DFT results

Q: What does r2SCAN meta-GGA give for YSc2Au in Cmcm?
A: The magnitude of the Y spin magnetic moment with spin-orbit coupling is 0.22 μ_B, the magnitude of the Sc spin magnetic moment with spin-orbit coupling is 0.22 μ_B and the spin contribution to the total magnetic moment with SOC is 1.52 μB per formula unit.